Calculated properties

PET-OMAD-S (machine-learned potential) gives B1 carborundum a total energy with respect to the P63mc structure of 658.1 meV atom⁻¹. PBE predicts that YAlGe (space group Cmcm) has a near-Fermi-level density of states (DOS, window half-width ≈ 0.2 eV) of 0.276 states/eV per atom. PBEsol gives Au2Cs2Br3Cl3 (space group Fmm2, orthorhombic) an E_form of -1.1 eV/atom. SCAN predicts that Li2BiAsSnS6 (space group P3) has a calculated band gap of 0.7 eV.